rev-vdW-DF2 predicts that trigonal Sc2GaN3(10-10) surface [P-3m1] (film 5.4 angstroms in thickness) has an ionization energy of 5.4 eV.